When an O atom (bonded to 1 In, 1 Ga and 1 Zn; 3.73 Å from the defect) at an O vacancy (charge 0; the missing O was bonded to 2 In and 2 Zn; nearest metals In at 2.1 Å, Zn at 2.1 Å, Zn at 2.6 Å, In at 3.2 Å and In at 3.5 Å) in amorphous In-Ga-Zn-O (In:Ga:Zn = 4:2:3) is calculated with r2SCAN (remark: not checked against measurements; a learned potential made the glass; it may ionize in a larger cell; includes a lasting rearrangement of the glass; with the core hole its sign may differ), the O 1s BE shift (initial state only) vs. mean O BE of the defect-free film is -0.09 eV and the ΔEB(O 1s, initial state) with respect to the same site in the defect-free cell is 0.40 eV.
We ran ωB97M-V//ωB97X-D3(BJ) on the gas-phase dissociation IrCl3(OH)⁺ → IrCl3 + OH⁺ (remark: not checked against measurements) and found that its 0 K dissociation energy is 5.95 eV.
When an S atom (bonded to 3 Mo at 2.39 Å; 2.8 Å from the defect's centre; 1.5 Å into the monolayer MoS2 from the interface) at an O dangling bond (backed by one Si) (charge -1; 0.7 Å into the amorphous SiO2 from the interface) in a stack of monolayer MoS2 capped with amorphous SiO2 is calculated with r2SCAN ΔSCF on HSE06+D3(BJ) geometries (remark: atoms' shifts narrowly missed their lab check; one small model of the interface), the core-level S 2p binding-energy shift (relative to the mean line inside the monolayer MoS2 without the defect) is -0.48 eV.
We ran r2SCAN on ZnO (P63mc) with Al on 1.39% of the Zn sites (5.9×10²⁰ cm⁻³) (periodic array of neutral dopants, at the undoped r2SCAN lattice, site symmetry 3m) (remark: not checked against measurements) and found that its average bond length around Al is 1.789 Å, its d_min(Al–NN) is 1.788 Å, its longest bond distance from Al to its first coordination shell is 1.791 Å, its shift of Al away from its nominal lattice site is 0.00 Å and its ⟨dNN⟩ of the replaced atom in the pure host is 1.973 Å.
When perovskite CaTiO3 with 1 Al for Ti and 1 Nb for Ti in 8 formula units (lowest arrangement found, stress-free, space group P-1, pseudocubic axes a ≤ b ≤ c, single domain at 0 K and fixed strain) is calculated with PBEsol (remark: the same calculation in r2SCAN+rVV10 missed its lab check; a very soft mode makes the permittivity uncertain along one axis; functionals disagree over twofold along one direction; r2SCAN+rVV10 overestimates undoped CaTiO3's permittivity), the static relative permittivity εr (lowest principal value) is 176, the second-largest principal static dielectric constant is 324 and the static dielectric constant εs (largest principal component) is 480.
When the short-circuited Al/KNbO3/Al heterostructure (tetragonal P4mm film, all layers (001)-oriented) (17 cation planes thick, ending in KO, fcc Al strained to fit the film, abrupt single-domain model, planes counted from the interface that the polarization points away from) is calculated with r2SCAN+rVV10 (remark: not checked against measurements; an electrode reconstructed), the local density of states at the Fermi energy in cation plane 7 is 0.0020 per eV per cation, the local density of states at the Fermi energy in cation plane 8 is 0.23 per eV per cation, the local density of states at the Fermi energy in cation plane 9 is 0.0047 per eV per cation, the local density of states at the Fermi energy in cation plane 10 is 0.49 per eV per cation, the local density of states at the Fermi energy in cation plane 11 is 0.0086 per eV per cation and the local density of states at the Fermi energy in cation plane 12 is 0.75 per eV per cation.
When Mo incorporated on the Ge sublattice in alpha-quartz germanium dioxide is calculated with HSE06, the FWHM at 300 K of the luminescence from electron capture by a centre of charge +2 is 0.83 eV.
We ran r2SCAN+rVV10 on a Hf atom (in C8H13HfO; bonded to O and 6 C, and to 2 O of the surface) of the adsorbed product of the step O-H* + Hf(MeCp)2Me(OMe) → O-Hf(MeCp)Me(OMe)* + MeCpH on hydroxylated m-HfO2(-111) slab with 2.3 singly coordinated and 2.3 bridge-bonded OH groups per nm² of surface (surface concentration Γ = 0.76 nm⁻²) (remark: the product may have lower forms) and found that its Hf–O bond length is 2.10 Å, its smallest bonded Hf–C distance is 2.32 Å, its longest Hf–C bond length is 2.59 Å, its distance from Hf to the nearest surface O atom is 1.94 Å, its d_max(Hf–O_surf) is 2.16 Å and its z − z(top heavy atom of the adsorbate-free surface) is 0.9 Å.
We ran PBEsol on Li-Nb co-doped wurtzite GaN with 4.17% Li and 4.17% Nb on the cation sites (fully relaxed Ga44Li2Nb2N48 supercell, one special quasi-random structure) (remark: not checked against measurements) and found that its static dielectric tensor component ε11 = ε22 at constant strain (3 ∥ c) is 10.83 and its static dielectric constant along c at fixed strain is 12.38.
We ran rev-vdW-DF2 on gaseous Nb(C5H15N2Si)2(NHtBu)(NtBu) (C5H15N2Si has SMILES CN(C)[N-][Si](C)(C)C) (from the crystal with space group P21/c, 4 formula units per primitive cell, an ordered model of a disordered crystal) and found that its net dipole moment is 3.59 D and its mean Nb-N bond length is 2.104 Å.
When the gas-phase dissociation AlMe(OMe)2⁻ → Al(OMe)2 + CH3⁻ is calculated with ωB97M-V//ωB97X-D3(BJ) (remark: not checked against measurements; the ion is at best metastable), the 0 K dissociation energy is 3.50 eV.
We ran scalar-relativistic Hartree-Fock on an isolated Cr⁰–I⁰ atom pair (for the lowest-energy unrestricted determinant found) (remark: unlike r2SCAN's) and found that its number of spin-up minus spin-down electrons with the atoms 0.35 Å apart is 3, its number of spin-up minus spin-down electrons with the atoms 0.8 Å apart is 3, its number of spin-up minus spin-down electrons with the atoms 1.1 Å apart is 5 and its number of spin-up minus spin-down electrons with the atoms 1.2 Å apart is 5.
We ran rev-vdW-DF2 on r2SCAN+rVV10 geometries on single Na atom on free-standing ML h-BN with an N-rich 5-7 tilt grain boundary (N-N bonds, misorientation 21.8°) (remark: not checked against measurements) and found that its top-to-bottom penetration barrier (Eb) from the as-landed adsorbed state is 5.35 eV and its crossing barrier from the lower face to the upper face, with the landed adatom as initial state is 5.32 eV.
When polar orthorhombic (Pca21) ZrO2 with Te on 12.5% of the cation sites (fully relaxed, one Zr28Te4O64 special quasirandom structure (SQS), single-domain, x_1 along the long axis and x_3 along P, with P referenced to fluorite) is calculated with r2SCAN (remark: not checked against measurements), the piezoelectric strain constant d33 is -0.2 pm/V, the piezoelectric strain constant d31 is -4.8 pm/V, the piezoelectric strain constant d32 is -1.6 pm/V, the piezoelectric strain constant d15 is -7.0 pm/V, the piezoelectric strain constant d24 is 9.2 pm/V and the effective piezoelectric coefficient d33,f of a clamped film along c is -2.13 pm/V.
We ran PBE0-D3(BJ)//ωB97X-D3(BJ) on the gas-phase dissociative ionization e⁻ + Zn(CH2Ph)Cl → ZnCl + CH2Ph⁺ + 2 e⁻ (remark: not checked against measurements) and found that its thermochemical threshold at 0 K is 9.79 eV.
When one He atom in a-Nb2O5 (transition-state structure in the ring of 6 Nb and 6 O forming one cell's limiting constriction, whose centre lies 2.08 Å from the nearest atom of the undistorted network, shortest contact 2.35 Å from guest He to host O) is calculated with r2SCAN+rVV10 (remark: a learned potential made the glass), the net atomic charge on He (Bader) is -0.02 e, the maximum displacement d_max of any glass atom is 0.34 Å and the host strain energy is 0.04 eV.
We ran r2SCAN + spin-orbit coupling on LaAl4 (I4/mmm) (r2SCAN structure) and found that its average carrier speed at the Fermi level is 6.89 ×10⁵ m/s.
We ran r2SCAN on an O atom (bonded to 2 Ga; 3.07 Å from the defect) at an O vacancy holding one H (charge +1; as H on metal; the missing O was bonded to 4 Ga; nearest metals Ga at 1.8 Å, Ga at 2.1 Å, Ga at 2.2 Å, Ga at 2.3 Å and Ga at 3.4 Å) in amorphous Ga2O3 (remark: not checked against measurements; a learned potential made the glass; without the cell's charged background, about 0.2 eV higher per unit of positive charge; with the core hole its sign may differ) and found that its O 1s BE shift (initial state only) vs. mean O BE of the defect-free film is -0.90 eV and its ΔEB(O 1s, initial state) with respect to the same site in the defect-free cell is 0.17 eV.
We ran ωB97X-D3(BJ) on the transition state of the gas-phase reaction RuO4 + HOSiH2OSiH2OH → RuO3(OSiH2OSiH2OH)(OH) (singlet path; path: proton relay through the neighboring OH; second reactant: a molecular model of a pair of neighbouring silanols; surface modeled: silica) and found that its H-O distance (shorter breaking bond) is 1.26 Å, its H-O Mayer bond order (shorter breaking bond) is 0.44, its H-O distance (longer breaking bond) is 1.53 Å, its H-O Mayer bond order (longer breaking bond) is 0.19, its length of the forming Ru–O bond is 2.22 Å and its BO_Mayer(Ru–O) of the forming bond is 0.50.
We ran rev-vdW-DF2//r2SCAN+rVV10 on initially clean TiN(100) with 2.8 nm⁻² of N replaced, each by 3 Cl (surface area of 0.71 nm² per cell) (remark: a rebuilt layer, which a real surface needn't reach) and found that its φ is 4.83 eV and its change in surface work function compared with the surface before modification is 1.64 eV.
We ran B3LYP-D4/C-PCM with no outer waters on aqueous [Au(NO3)(H2O)3]²⁺ (square planar, singlet, ligand bound by 1 O; ligand, in any protonation state: nitrate) and found that its length of the O–H bond to the most positive H atom is 0.981 Å, its zero-point vibrational energy (ZPVE) is 250.1 kJ mol⁻¹ and its coordination number of Au is 4.
When the surface reaction cyclo[CH(SiH)CHCHCHCH](ads) → cyclo[CH(Si)CHCHCHCH](ads) + H(ads) on ScSi(010) with Sc/Si termination (cell with c < a < b) is calculated with r2SCAN+rVV10//rev-vdW-DF2 (remark: the same calculation in rev-vdW-DF2 missed its lab check; the program warned about an electronic state), the activation barrier relative to the adsorbed reactant is 0.50 eV.
We ran PBEsol ΔSCF on r2SCAN+rVV10 geometries on a surface O atom (bonded to 2 Al, and to Al of the adsorbate; accepting an H bond from O; level with the adsorbate-free surface's top heavy atom) beside the adsorbed product of the step O-AlMe2* + H2O → O-AlMe(OH)* + CH4 (earlier: AlMe3 monomer binds at O-H and loses Me as CH4) on hydroxyl-terminated α-Al2O3(0001) at a bridging OH coverage of 15.3 nm⁻² (surface concentration Γ = 0.73 nm⁻²) (remark: its lab check passed, but had no case like this; the product may have lower forms) and found that its oxygen 1s ionisation energy referred to the adsorbate-free surface's vacuum level after calibration against a single measured line is 533.99 eV and its XPS chemical shift of O 1s from the substrate component is -0.35 eV.
When a C atom (in a molecule with no bond to the surface; bonded to 2 H, N and C; one of 4 alike) of intact adsorbed SiH2(NEt2)2 on amorphous SiO2 with a surface OH density of 4.1 nm⁻² (surface concentration Γ = 0.69 nm⁻²) is calculated with r2SCAN ΔSCF on r2SCAN+rVV10 geometries (remark: not checked against measurements; one small patch, and a learned potential made the glass; the surface is metastable, as it has a lower form), the core-level C 1s binding-energy shift (relative to C bonded to 2 H, N and C in gaseous SiH2(NEt2)2) is -0.17 eV, the initial-state part of the C 1s shift (relative to C bonded to 2 H, N and C in gaseous SiH2(NEt2)2) is 0.54 eV and the final-state (screening) part of the C 1s shift (relative to C bonded to 2 H, N and C in gaseous SiH2(NEt2)2) is -0.71 eV.